Computed values

harmonic transition-state theory on RPBE//rev-vdW-DF2 gives the reaction Pt(MeCp)(CH3)3* → Pt(MeCp)(CH3)2* + CH3* on Pt(111) (remark: an adsorbate's ring lies on the surface, and has nearly left its metal; only an estimate, as no saddle converged) a log10 of the reverse reaction rate per site in s⁻¹ at unit coverages and 300 °C of -1.8.
harmonic transition-state theory on RPBE//rev-vdW-DF2 predicts that the reaction Si3H8* → SiH3SiH2* + SiH3* on Si-terminated IrSi(011) (axes b < a < c) precovered with 7.6 Si per nm² (slab cell with a surface area of 1.57 nm²) has a log10 of the reverse reaction rate per site in s⁻¹ at unit coverages and 300 °C of -2.8 and a log10 of the reactive sticking coefficient at 300 °C of -14.1.
harmonic transition-state theory on r²SCAN+rVV10//rev-vdW-DF2 gives the step Mo(PF3)4* → Mo(PF3)3* + PF3* on the tetragonal polymorph of MoSi2, (110) facet, Mo/Si-terminated (remark: the same calculation in rev-vdW-DF2 missed its lab check on barriers; a ligand is bound by another atom than usual; an earlier saddle may be higher; no saddle was found on the path) a log10 of the reverse reaction rate per site in s⁻¹ at unit coverages and 300 °C of -0.4.
harmonic transition-state theory on rev-vdW-DF2 gives the reaction Al(CH3CH(CH2)CH3)2(Cp)* → Al(CH3CH(CH2)CH3)2* + (Cp)* on Al-terminated Ni2Al3(10-11) (remark: this method missed its lab check on barriers) a log10 of the reverse reaction rate per site in s⁻¹ at unit coverages and 300 °C of 4.9 and a log10 of the reactive sticking coefficient at 300 °C of 0.0.
harmonic transition-state theory on RPBE//rev-vdW-DF2 gives SiBrCl* → SiCl* + Br* on the Sc/Si-terminated ScSi(010) surface (lattice constants c < a < b) (remark: a bond is so stretched that an adsorbate may be little more than its pieces; the saddle is mainly another motion than the bond's breaking) a log10 of the reverse reaction rate per site in s⁻¹ at unit coverages and 300 °C of 1.0.
harmonic transition-state theory on rev-vdW-DF2 predicts that the reaction Ru(cymene)(chd)* → Ru(cyclo[CH2CHCHCHCHCH])(cymene)* + H* on Ru(10-11) (chd: 1,3-cyclohexadiene, cymene: p-cymene) (remark: this method missed its lab check on barriers; an adsorbate's ring lies on the surface, and has nearly left its metal; a lower path, on which other bonds change too, may exist) has a log10 of the reverse reaction rate per site in s⁻¹ at unit coverages and 300 °C of -24.3.
harmonic transition-state theory on optB88-vdW//rev-vdW-DF2 gives Ru(CH3CH(CH2)CH3)Cl(CO)3(ad) → RuCl(CO)3(ad) + CH3CH(CH2)CH3(ad) on RuAl(110) (Al/Ru termination) (remark: the same calculation in rev-vdW-DF2 missed its lab check on barriers; only an estimate, as no saddle converged) a log10 of the reverse reaction rate per site in s⁻¹ at unit coverages and 300 °C of -4.6.
harmonic transition-state theory on optB88-vdW//rev-vdW-DF2 gives the reaction acac* → CH3CCHC(CH3)O* + O* on Al/Cu-terminated θ-CuAl2(101) (acac: acetylacetonate) (remark: the same calculation in rev-vdW-DF2 missed its lab check on barriers; the surface itself rearranges) a log10 of the reverse reaction rate per site in s⁻¹ at unit coverages and 300 °C of 1.7.
harmonic transition-state theory on rev-vdW-DF2 gives the elementary step Hf(CH3)2* + H* → Hf(CH3)* + CH4* on HfSi(210) with Si termination (b < c < a setting) (remark: this method missed its lab check on barriers; the saddle is only one stage's, and another may be higher; DFT didn't follow the whole path) a log10 of the reverse reaction rate per site in s⁻¹ at unit coverages and 300 °C of 8.5.
harmonic transition-state theory on rev-vdW-DF2 gives the reaction Hf(NH3)I* → Hf(NH3)* + I* on Hf/N-terminated HfN(100) (remark: this method missed its lab check on barriers; a lower minimum than the products' lies just after the saddle) a log10 of the reverse reaction rate per site in s⁻¹ at unit coverages and 300 °C of 13.1.
harmonic transition-state theory on RPBE//rev-vdW-DF2 gives SiH2I2(a) → SiH2I(a) + I(a) on Si-terminated NiSi2(111) predosed to a coverage of 7.8 Cl atoms/nm² (slab cell with a surface area of 1.15 nm²) (remark: the surface itself rearranges; the layer rearranges into a higher form than its reference, and a lower one may exist; the barrier may be too high, as the path starts above the reactants' lowest state) a log10 of the reverse reaction rate per site in s⁻¹ at unit coverages and 300 °C of 4.7.
harmonic transition-state theory on RPBE//rev-vdW-DF2 gives dissociation of adsorbed SiH4 into SiH3* and H* on the Ni/Si-terminated (111) surface of NiSi at an EtCp precoverage of 1.9 nm⁻² (slab cell with a surface area of 1.54 nm²) (remark: the saddle has no imaginary mode on a rigid slab) a log10 of the reverse reaction rate per site in s⁻¹ at unit coverages and 300 °C of -0.6 and a log10 of the reactive sticking probability at 300 °C, assuming no blocking by the layer of -7.1.